DFT results

## scheelite-type BaMoO4
r2SCAN+rVV10 results
energy of formation: -2.79 eV/atom
experiment: formation enthalpy = -370 kcal/mol (298 K)

## Ag4MgSnTe4 [P4mm]
HSEsol results
energy of formation: -0.24 eV/atom

## SmZnGe [P63/mmc]
PBE results
energy of formation: -0.69 eV/atom

## RbLiWO4 [Cc]
r2SCAN results
energy of formation: -2.40 eV/atom